MgSn5 (No. 189), (10-10) surface plane, 4.9 Å film; HSE (remark: doubtful); near-Fermi-level density of states (DOS, window half-width ≈ 0.2 eV) 0.661 states/eV per atom